Calculated properties

| formula | symmetry | functional | remark | result |
|---|---|---|---|---|
| B₁₄Cl₂Li₁₀O₂₅ | F23 | r²SCAN | signs depend on the cell's orientation | electrons' part of the Pockels coefficient (r41) 0.05 pm/V |
| Ag6TaVS8 | P-4m2 | r²SCAN and r²SCAN+rVV10 | signs depend on the cell's orientation | electrons' part of the Pockels coefficient (r13) -0.01 pm/V; electrons' part of the Pockels coefficient (r51) -0.01 pm/V |
| Ru₃Sb₂Ti₂ | R3m | r²SCAN | signs depend on the cell's orientation | electrons' part of the Pockels coefficient (r33) -0.25 pm/V; electrons' part of the Pockels coefficient (r51) 0.09 pm/V; electrons' part of the Pockels coefficient (r13) 0.08 pm/V; electrons' part of the Pockels coefficient (r22) -0.59 pm/V |
| lead monoxide | Pmn2₁ | r²SCAN and r²SCAN+rVV10 | signs depend on the cell's orientation | electrons' part of the Pockels coefficient (r33) -1.03 pm/V; electrons' part of the Pockels coefficient (r13) 0.50 pm/V; electrons' part of the Pockels coefficient (r51) 0.52 pm/V; electrons' part of the Pockels coefficient (r23) -0.49 pm/V; electrons' part of the Pockels coefficient (r42) -0.42 pm/V |
| HgP₂ | R3m | r²SCAN and r²SCAN+rVV10 | signs depend on the cell's orientation | electrons' part of the Pockels coefficient (r22) 2.78 pm/V; electrons' part of the Pockels coefficient (r51) -2.91 pm/V; electrons' part of the Pockels coefficient (r33) 1.72 pm/V; electrons' part of the Pockels coefficient (r13) -1.64 pm/V |
| rhombohedral perovskite potassium niobium oxide | - | r²SCAN | signs depend on the cell's orientation | electrons' part of the Pockels coefficient (r33) -3.52 pm/V; electrons' part of the Pockels coefficient (r51) -2.15 pm/V; electrons' part of the Pockels coefficient (r13) -1.97 pm/V; electrons' part of the Pockels coefficient (r22) 0.85 pm/V |
| Ca₂N₅TaW | Cmc2₁ | r²SCAN | signs depend on the cell's orientation | electrons' part of the Pockels coefficient (r33) -1.27 pm/V; electrons' part of the Pockels coefficient (r51) 1.69 pm/V; electrons' part of the Pockels coefficient (r23) 0.10 pm/V; electrons' part of the Pockels coefficient (r42) 0.14 pm/V; electrons' part of the Pockels coefficient (r13) 1.10 pm/V |
| ZnIn2Te2Se2 | P1 | r²SCAN and r²SCAN+rVV10 | signs depend on the cell's orientation | electrons' part of the Pockels coefficient (r63) -4.28 pm/V; electrons' part of the Pockels coefficient (r52) -4.27 pm/V; electrons' part of the Pockels coefficient (r41) -4.13 pm/V; electrons' part of the Pockels coefficient (r43) -0.68 pm/V; electrons' part of the Pockels coefficient (r32) -0.69 pm/V; electrons' part of the Pockels coefficient (r42) 0.24 pm/V |
| CrO3 | Ama2 | r²SCAN and r²SCAN+rVV10 | signs depend on the cell's orientation | electrons' part of the Pockels coefficient (r51) -2.15 pm/V; electrons' part of the Pockels coefficient (r13) -1.38 pm/V; electrons' part of the Pockels coefficient (r42) -0.22 pm/V; electrons' part of the Pockels coefficient (r33) 0.12 pm/V; electrons' part of the Pockels coefficient (r23) -0.21 pm/V |
| O₈SiZr₃ | I4̄2m | r²SCAN | signs depend on the cell's orientation | electrons' part of the Pockels coefficient (r41) -0.73 pm/V; electrons' part of the Pockels coefficient (r63) -0.69 pm/V |
| ordered W₀.₇₅Mo₀.₂₅S₂ | P6̄m2 | r²SCAN and r²SCAN+rVV10 | signs depend on the cell's orientation | electrons' part of the Pockels coefficient (r22) -0.11 pm/V |
| CH3NH3AsO2·H2O | P21 | r²SCAN and r²SCAN+rVV10 | signs depend on the cell's orientation | electrons' part of the Pockels coefficient (r22) -0.23 pm/V; electrons' part of the Pockels coefficient (r63) -0.12 pm/V; electrons' part of the Pockels coefficient (r43) -0.12 pm/V; electrons' part of the Pockels coefficient (r32) -0.14 pm/V; electrons' part of the Pockels coefficient (r52) -0.13 pm/V; electrons' part of the Pockels coefficient (r12) 0.04 pm/V |